* gaseous PdH⁺, cation of: palladium monohydride: ωB97M-V//ωB97X-D3(BJ) ground-state 2S + 1 value 1
* gaseous Si(NMe2): ωB97M-V//PBE0-D3(BJ) spin multiplicity of the lowest-energy spin state 2
* gaseous IrO2Cl, name: chlorodioxoiridium: ωB97M-V//ωB97X-D3(BJ) ground-state 2S + 1 value 1
* gaseous FeF2(CO), name: carbonyldifluoroiron: ωB97M-V//ωB97X-D3(BJ) ground-state 2S + 1 value 5
* gaseous RhBr(CO)2, name: bromodicarbonylrhodium: ωB97M-V//ωB97X-D3(BJ) ground-state 2S + 1 value 1
* gaseous W(CO)4(OH2)⁺, cation of: aquatetracarbonyltungsten: ωB97M-V//ωB97X-D3(BJ) ground-state 2S + 1 value 2
* gaseous InMe(Me-amd)⁻, anion of: (N,N'-dimethylacetamidinato)(methyl)indium: ωB97M-V//ωB97X-D3(BJ) ground-state 2S + 1 value 1
* gaseous Mo(OH)⁺, cation of: hydroxomolybdenum: ωB97M-V//ωB97X-D3(BJ) ground-state 2S + 1 value 5